* breakdown of CHNC already adsorbed on molybdenum (111) into CH* and CN*: harmonic transition-state theory on optB88-vdW//rev-vdW-DF2 (remark: the same calculation in rev-vdW-DF2 missed its lab check on barriers) log10 of the forward rate coefficient in s⁻¹ at 200 °C 6.1, log10 of the forward rate coefficient in s⁻¹ at 300 °C 7.3, log10 of the forward rate coefficient in s⁻¹ at 400 °C 8.2, log10 kb (s⁻¹ per site, unit coverages) at 300 °C -1.6
* low-density a-InGaZnO4 model with ρ = 5.53 g·cm⁻³, O atom (neighbours In at 2.07 Å (which has 4 O), Zn at 2.21 Å (5 O), In at 2.27 Å (5 O), In at 2.30 Å (4 O); 2.76 Å from the defect) at an O vacancy (charge +1; the missing O was bonded to 1 In, 1 Ga and 1 Zn; nearest metals In at 2.3 Å, Zn at 2.3 Å, Ga at 2.6 Å, Zn at 3.2 Å and Zn at 3.4 Å): HSE06 on r2SCAN geometries (remark: a learned potential made the glass; it may ionize in a larger cell) s-channel spin population in the atom's projector augmented-wave sphere 0.012 electrons, p-orbital spin population in the atom's PAW sphere 0.065 electrons